Calculated properties

## m-hafnium dioxide, Ta–Si defect pair (Ta_Hf–Si_Hf), charge +1
r²SCAN results
Bader charge of O (one atom 3.3 Å from the defect's centre): -1.30 e
Bader charge of O (one atom 3.5 Å from the defect's centre): -1.47 e
Bader charge of O (one atom 3.6 Å from the defect's centre): -1.27 e
Bader charge of O (one atom 3.8 Å from the defect's centre): -1.26 e
Bader charge of Hf (one atom 4.0 Å from the defect's centre): 2.66 e
Bader charge of Hf (one atom 4.5 Å from the defect's centre): 2.65 e